Computed values

The (32-51) surface of Pd12Ag6Tl (R-3) was studied in r2SCAN, where its specific surface energy equals 1.3 J m⁻².
Within r2SCAN, SrZr2CN2 (R-3m) is found to have a formation energy per atom of -1.4 eV per atom.
Dy6H (P-31m) was studied in r2SCAN (remark: 4f moments left out; the magnetic order is undecided), where its maximum on-site magnetic moment equals 0.13 Bohr magnetons, its spontaneous magnetization equals 0.19 T and its magnitude of the spin polarization at the Fermi level equals 22 %.
Y6SiTe7 (P-1) was studied in r2SCAN+rVV10, where its G equals 29 GPa and its E-modulus equals 71 GPa.
The (312) face of V5Mn2Ru (P4/mmm) was studied in r2SCAN, where its work function Φ equals 4.0 eV.
The (0001) face of NiZr2N2Se2 (R-3m) was studied in r2SCAN, where its specific surface energy equals 0.9 J m⁻².
Within the study of adsorption in HSE06 (starting from r2SCAN's structures), the (0001) face of ScHf8Mo4Sn3B20 (P-3m1) is found to have a hybrid-DFT (HSE06) adsorption energy for *H of 0.49 eV, an E_ads of CO (HSE06) of -0.74 eV and a HSE06 adsorption energy of H relative to that of CO of 1.23 eV.
Within r2SCAN, the (10-1) face of LaY3Hf2Ta2N10 (P1) (remark: may be polar) is found to have a specific surface energy of 1.7 J m⁻².